## La2Fe2Ge2C in #12
r2SCAN results
stiffness coefficient c46: 5.9 GPa

## PbMnBr6 in #162
r²SCAN+U+rVV10 results
average Bader charge of Pb: 1.19 e
average Bader charge of Mn: 1.43 e
average Bader charge of Br: -0.44 e

## La2IrSi3 in #69
r2SCAN results
average atomic basin volume of lanthanum from Bader analysis: 21.7 Å^3
average atomic basin volume of iridium from Bader analysis: 27.1 Å^3
average atomic basin volume of silicon from Bader analysis: 20.2 Å^3

## EuUO3 in Pnma
r²SCAN+U shifted to the HSE06 gap results
refractive index for 589 nm light polarised parallel to the a-axis: 2.72
refractive index at 589 nm for light polarized along b: 2.73
n (E ∥ c, λ = 589 nm): 2.76

## CaGa2Al4 in #136
r2SCAN results
lightness (L*): 88
CIELAB red-green coordinate a*: 1
CIELAB yellow-blue coordinate b*: -1
C* value in CIELAB color space: 1

## Mg2In2Se4S in #164
r²SCAN+rVV10 results
electron density-of-states effective mass: 0.16 m₀
effective conduction band density of states (300 K): 1.7e+18 per cm³
CB1–CB2 separation: 0.96 eV
effective mass of holes: 1.9 m₀
valence band DOS mass: 3.9 m₀
300 K effective density of valence-band states NV: 1.9e+20 per cm³

## NiRuSi in #62
r2SCAN results
imaginary part of the interband dielectric function at 0.5 eV: 73
imaginary part of the interband dielectric function at 0.75 eV: 40
imaginary part of the interband dielectric function at 1 eV: 33
imaginary part of the interband dielectric function at 1.25 eV: 27
imaginary part of the interband dielectric function at 1.5 eV: 24
imaginary part of the interband dielectric function at 2 eV: 19

## C10H8BrS8 in #15
r²SCAN+rVV10 results
V/N: 13.9 Å³/atom

## HfNi9Ge2 in #123
r2SCAN results
width of the energy range where the principal components of Re ε differ in sign: 0.00 eV
mean interband ε″ (800–2500 nm): 51

## HgIn2ThI6 in #146
r²SCAN+rVV10 results
average atomic basin volume of mercury from Bader analysis: 45.7 Å^3
average atomic basin volume of indium from Bader analysis: 31.2 Å^3
average atomic basin volume of thorium from Bader analysis: 22.9 Å^3
average atomic basin volume of iodine from Bader analysis: 52.7 Å^3

## Na3Ag2IrO6 in C2/m
HSE06 results
computed smallest direct band-gap energy Eg,dir: 0.17 eV

## Ag7BiSe6 in #146
r2SCAN results
Bi-site Vzz: -2.92 ×10²¹ V/m²
EFG asymmetry (Bi): 0.00
abs(CQ) for Bi: 29.8 MHz
position of the highest-frequency peak in the bismuth NQR spectrum: 4.96 MHz

## CaYSc2 in #99
r2SCAN results
imaginary part of the interband dielectric function at 3 eV: 7.3
imaginary part of the interband dielectric function at 5 eV: 4.0

## C12H24CaCl2N6O7 in #5
r²SCAN+rVV10 results
E_form: -0.61 eV per atom

## LaYGa2 in #38
r2SCAN results
modulus of rigidity (G): 35.1 GPa
modulus of elasticity: 87.5 GPa
lateral contraction ratio ν: 0.25
density ρ: 5.82 g cm⁻³
bulk modulus: 57.7 GPa
elastic anisotropy index Aᵁ: 0.48

## CsRbWS4 in P21/m
HSE06 results
computed smallest direct band-gap energy Eg,dir: 3.02 eV
computed band gap in the presence of spin-orbit coupling: 2.99 eV
computed minimum vertical band gap in the presence of SOC: 3.01 eV

## NaBiB2O5 in #5
r2SCAN results
r2SCAN gap without SOC: 4.56 eV

## LaYInGa in #99
r2SCAN results
gallium 4p occupation number per atom: 2.1
occupied Ga 4p band center relative to the Fermi level: -1.79 eV

## Nb6WMo5 in #71
r2SCAN results
stiffness coefficient c44: 57.0 GPa
stiffness coefficient c55: 122 GPa
stiffness coefficient c66: 56.9 GPa

## Ti6CoIn2 in #189
r2SCAN results
N(EF): 1.12 per eV per atom

## Sc2PdGa in #51
r2SCAN results
ħω_p (intraband, unscreened): 3.98 eV
minimum Drude plasma frequency over polarization directions: 2.34 eV
lowest plasmon frequency: 12.92 eV
solar absorptance of an opaque sample: 46 %
VLT (10 nm film): 29 %
width of the energy range where the principal components of Re ε differ in sign: 0.00 eV

## Sc3Fe8Zn in R3m
r2SCAN results
scandium 3d occupation number per atom: 2.0
occupied Sc 3d band center relative to the Fermi level: -1.71 eV
iron 3d occupation number per atom: 6.8
occupied Fe 3d band center relative to the Fermi level: -2.23 eV
zinc 3d occupation number per atom: 10
occupied Zn 3d band center relative to the Fermi level: -7.13 eV

## La2Sc4Ge3O2 in I4/mmm
r2SCAN results
reflectivity at 450 nm: 39 %
reflectivity at 550 nm: 41 %
reflectivity at 633 nm: 39 %
reflectivity at 650 nm: 39 %

## GdZnAsO in #129
r2SCAN results
VB1–VB2 splitting in the spin channel of the VBM: 0.00 eV

## Rb2SrNpO4 in #10
r²SCAN+U results
energy above the ground-state hull: 0.0 meV atom⁻¹
density ρ: 6.20 g cm⁻³

## Ag4AuGa in #38
r2SCAN results
N(EF): 0.24 per eV per atom

## BaMgTaN3 in #63
r²SCAN+SOC results
valence-band spin splitting: 0.00 meV
valence-band spin-splitting constant: 0.00 eV Å
CB spin splitting: 0.00 meV
k-linear conduction-band spin-splitting coefficient: 0.00 eV Å

## Li3YTe3 in R-3
r²SCAN+rVV10 results
hole effective mass mh* in the (001) plane: 1.3 m₀
m*h,∥c: 0.24 m₀

## TiFe6Ga6 in Immm
r2SCAN results
shortest Fe–Fe bond length: 2.47 Å
distance between the nearest iron and gallium atoms: 2.53 Å
distance between the nearest titanium and gallium atoms: 2.70 Å

## Mg15Ag in #187
r2SCAN results
imaginary part of the interband dielectric function at 0.5 eV: 27
imaginary part of the interband dielectric function at 0.75 eV: 55
imaginary part of the interband dielectric function at 1 eV: 149
imaginary part of the interband dielectric function at 1.25 eV: 65
imaginary part of the interband dielectric function at 1.5 eV: 29
imaginary part of the interband dielectric function at 2 eV: 9.1

## Cs2NaPu3O12 in #166
r2SCAN results
electron effective mass in the ab plane: 1.4 m₀

## La2Co2Cu in Immm
r2SCAN results
shortest Co–Co bond length: 2.40 Å
distance between the nearest cobalt and copper atoms: 2.58 Å
distance between the nearest lanthanum and copper atoms: 2.96 Å